Computed values

intermetallic Dy₃Ni₆Ga₂ (Im-3m) by r2SCAN → bulk modulus 112 GPa
francium rubidium hydride FrRbH₂ (P4/mmm) by r2SCAN+rVV10 shifted to the HSE06 gap → onset of direct absorption at 1 per μm 3.16 eV, calculated onset above band gap 0.37 eV, onset of direct absorption at 10 per μm 3.79 eV, direct absorption at 589 nm 0.00 per μm, efficiency of an ideal solar cell 0.5 μm thick by direct absorption 4.5 %
intermetallic Au₅Al₃ (Cm) by r2SCAN → energy of formation -0.30 eV/atom
PuRu3C (Pm-3m), 99Ru Mössbauer spectrum by r2SCAN → isomer shift against Ru metal (Ru) -0.31 mm/s, quadrupole coupling (Ru) -0.43 mm/s, field gradient Vzz (Ru) -5.59 ×10²¹ V/m²